Mg_Zn–Mg_Zn pair at the 180° (21-30) domain wall in wurtzite ZnO, an IDB* with a kink every 2½ cells, whose step moves those kinks, charge 0, defect at (0.333, 0.667, 0) and (-0.667, -0.333, 0) of the non-polar parent's cell, one defect per 89 Å² of wall by r2SCAN+rVV10 -> min. Mg bond length (most stable DW site) 1.94 Å, q_Bader(Mg) at the most stable domain-wall site 1.74 e, minimum Mg bond length in the lower-energy domain 1.95 Å, Bader charge on Mg in the energetically favoured domain 1.74 e